Computed values

| Formula | Case | Method | Remark | Result |
|---|---|---|---|---|
| intermediate in the aqueous cleavage of the Si-O bond of Si(OH)3-OC2H5 (a cluster model of deposited SiO2) by F⁻ | 3 further explicit waters, etchant at 1 mol/L, associative path; at this point: adduct | ωB97M-V/SMD//B3LYP-D4 | - | Wiberg bond order between the central Si and the leaving O 0.52; IAO net charge q(Si) of the central atom 1.89 e; IAO charge on the leaving O -0.72 e; bond order (Wiberg) of the new Si–F linkage 0.47 |
| *Al(CH3) → *Al + *CH3 on RhAl(110), Al/Rh-terminated | - | harmonic transition-state theory on r²SCAN+rVV10//rev-vdW-DF2 | the same calculation in rev-vdW-DF2 missed its lab check on barriers | log10 of the rate constant of the forward reaction in s⁻¹ at 200 °C -4.3; log10 of the rate constant of the forward reaction in s⁻¹ at 300 °C -1.4; log10 of the rate constant of the forward reaction in s⁻¹ at 400 °C 0.6; log₁₀(k_−1/s⁻¹), reverse step, per site with θ = 1 for each reacting adsorbate, T = 300 °C 7.6 |
| amorphous SiO2 film surface with an areal OH density of 4.1/nm² | reaction Ru(chd)(CO)3 → Ru(chd)(CO)2* + CO (Ru(chd)(CO)3 = tricarbonyl(1,3-cyclohexadiene)ruthenium) at a full inhibitor layer of acetic acid (bound by AcOH + OH* → C2H3O2* + H2O; 3.4 per nm²), 1.45 nm² periodic slab model | r²SCAN+rVV10 | not checked against measurements; one patch of a glass that a learned potential made; the slab has a lower form | TS energy relative to separated reactants 1.00 eV; ETS − EIS, with the adsorbed state as initial state (IS) 1.73 eV; transition-state energy difference between the inhibited and uninhibited surfaces (inhibited − uninhibited, each at its best site) 0.13 eV; reaction energy with the products still adsorbed, referenced to the separated reactants 0.73 eV; reaction energy between isolated reactants and isolated products 1.01 eV |
| surface reaction CH3CHCH2* → CH3CHCH* + H* on the Si-terminated PtSi(011) surface (axes b < a < c) | - | optB88-vdW//rev-vdW-DF2 | the same calculation in rev-vdW-DF2 missed its lab check | reaction barrier measured from the adsorbed reactant 1.68 eV; Ea,app (from the gas-phase reactant) -0.03 eV |
| the gas-phase dissociative electron attachment e⁻ + C6HF5 → C6F5⁻ + H | parent molecule: pentafluorobenzene | r²SCAN-D4//ωB97X-D3(BJ) | not checked against measurements | 0 K thermochemical limit for the reaction 1.85 eV |
| wurtzite-structured Al0.67Sc0.33N(0001) thin film with zirconium (0001) top and bottom electrodes shorted together | 8 cation planes thick, ordered alloy with zigzag chains of the rarer cation, hcp Zr strained to fit the film, single domain, planes counted from the interface that the polarization points away from | r²SCAN+rVV10 | not checked against measurements; an interface reacted | average cation Bader charge in cation layer 7 1.97 e; average cation Bader charge in cation layer 8 1.06 e |
| substitutional nitrogen impurity (N_O) in an amorphous oxide of In and Ga in the atomic ratio 1:1 | site-averaged | HSE06 (relaxed in HSE06) | a learned potential made the glass; not checked against measurements, and a related check on crystals missed | donor ionization energy (+/0) 0.65 eV; transition level ε(0/−) measured down from the CBM 0.89 eV; transition level ε(+/−) measured from the VBM 1.94 eV; transition level ε(+/0) measured from the VBM 2.07 eV; acceptor ionization energy (0/−) 1.82 eV |
| Ge in place of one Al atom 2.8 Å below the Al-terminated RuAl(100) surface | - | r²SCAN+rVV10 on rescaled rev-vdW-DF2 geometries | the same calculation in rev-vdW-DF2 missed its lab check on pure metals | energy to replace one aluminum atom with germanium using the elemental solids as reservoirs 0.65 eV; energy change on moving the impurity to this site from an equivalent site 5.8 Å below the surface 0.17 eV |